## Cs2CaCdSb2 (P-4m2)
GGA-PBEsol results
orientationally averaged effective hole mass (harmonic average): 0.582 m0
G_H: 10.83 GPa
Hill-averaged Young's modulus: 27.40 GPa
elastic stiffness coefficient c11: 40.84 GPa
elastic stiffness coefficient c12: 9.65 GPa

## Tl2HSBr (P2_1/m)
LDA results
conduction-band effective mass: 0.29 m0

## WNb2Rh3 (P4/mmm)
r²SCAN results
lowest q = 0 optical phonon frequency ν_opt (minus sign if imaginary): 78.34 1/cm

## Li2TlAsCl6 (R-3)
r²SCAN results
conduction-band effective mass: 0.79 m0

## TiTaN2 (P-3m1)
r²SCAN results
density of states within about 0.2 eV of the Fermi energy: 0.556 states/eV per atom
⟨v_F⟩: 3.462 10⁵ m/s

## Ba2AgCuAs2 (P-6m2)
r²SCAN results
volume per atom: 26.6 Å³/atom

## Pd7Cu (Fm-3m)
PET-OMat-S (machine-learned potential) results
remark: without LO-TO splitting
maximum zone-center phonon frequency (no LO-TO splitting): 230 1/cm

## SrNiAuCd (R3m)
PBEsol+DMFT results
highest long-lived on-site d-electron moment in the paramagnetic (PM) phase: 0.109 Bohr magnetons
largest instantaneous d-shell moment m_inst: 0.898 Bohr magnetons
mass enhancement m*/m: 1.275

## ordered Mo0.5W0.5O3 (P-1)
HISS results
volume per atom: 13.5 Å³/atom

## FeB2 (Pnma), at 20 GPa
GGA-PBEsol results
lowest q = 0 optical phonon frequency ν_opt (minus sign if imaginary): 276.7 1/cm
average lattice thermal conductivity at 300 K: 75.07 W/m-K
κ_l,avg (300 K, no isotope scattering): 78.47 W/m-K

## AuPbSb (F-43m)
HSE results
volume per atom: 27.3 Å³/atom

## ordered ZnS0.75Se0.25 (P3m1)
HSE results
calculated minimum direct energy gap: 2.763 eV